Calculated properties

Crystal & Symmetry & Method & Result \\
\hline
K3Y3TeS8 & R-3m & r²SCAN+rVV10 & electron eff. mass (ab plane) 0.39 m0; effective mass of electrons along the crystallographic c axis 1.3 m0 \\
CaBiNiO(PO4)2 & Pnma & r²SCAN+U & E$_{form}$ -2.24 eV atom⁻¹ \\
hexagonal ScNiAl & P$\bar{6}$2m & r²SCAN & E$_{form}$ -0.64 eV atom⁻¹ \\
tetragonal MgMnGa$_{4}$Se$_{8}$ & P$\bar{4}$ & r²SCAN+rVV10 shifted to the HSE06 gap & optical absorption edge at 1 μm⁻¹ (direct transitions only) 2.91 eV; computed absorption threshold measured from the band-gap energy 0.07 eV; optical absorption edge at 10 μm⁻¹ (direct transitions only) 3.40 eV; direct absorption coefficient at 589 nm 0.00 per μm; ideal solar conversion efficiency of a 0.5 micron thick PV cell without phonon-assisted absorption 5.6 % \\
Hf2TlC & P63/mmc & r²SCAN & carbon electric field gradient (V$_{zz}$) 0.19 ×10²¹ V/m²; quadrupole asymmetry parameter for carbon 0.00 \\
MgZn2-type CaCd$_{2}$ & - & r²SCAN & shortest Cd–Cd distance 2.94 Å; Ca–Cd nearest-neighbor distance 3.43 Å \\
tetragonal LaYInAl & P4mm & r²SCAN & mean Bader charge on lanthanum atoms 1.11 e; mean Bader charge on yttrium atoms 1.41 e; mean Bader charge on indium atoms -1.24 e; mean Bader charge on aluminum atoms -1.28 e \\
Ba2AuZnGe2 & P-6m2 & r²SCAN & unscreened Drude plasma energy 3.20 eV; minimum principal-axis bare plasma energy ħω_p,min 0.54 eV; lowest plasmon frequency 10.75 eV; −Re(ε)/Im(ε) at a wavelength of 633 nm 0.05; solar absorptance at zero transmittance 54 %; luminous transmittance of a 10 nm thick film 40 % \\
triclinic CuPdO$_{3}$ & P$\bar{1}$ & r²SCAN & effective mass of electrons 3.20 m0 \\
double perovskite Ba$_{2}$TmSbO$_{6}$ & - & r²SCAN & n(Ba 5p) per atom summed over filled states 5.9; centre of gravity of the occupied Ba 5p states with respect to the top of the valence band -10.53 eV; n(Tm 5d) per atom summed over filled states 1.4; centre of gravity of the occupied Tm 5d states with respect to the top of the valence band -2.53 eV; n(Sb 5s) per atom summed over filled states 0.7; centre of gravity of the occupied Sb 5s states with respect to the top of the valence band -7.32 eV \\
MgRhPdSn & F-43m & r²SCAN & 450 nm reflectance 31 %; 550 nm reflectance 41 %; 633 nm reflectance 43 %; 650 nm reflectance 46 % \\
triclinic (C$_{4}$H$_{4}$N$_{2}$)(C$_{6}$H$_{2}$O$_{4}$Cl$_{2}$) & P$\bar{1}$ & r²SCAN+rVV10 & distance to the convex hull 336 meV atom⁻¹; cohesive energy E$_{c}$ 5.06 eV atom⁻¹; density ρ 1.77 g/cc \\